According to r2SCAN, Ba1 Ca1 Sb1 in P4/nmm has a volume of 37.3 Å³/atom. At the rev-vdW-DF2 level, Hf3 Se8 Zr1 in R-3m shows a volume of 25.7 Å³/atom.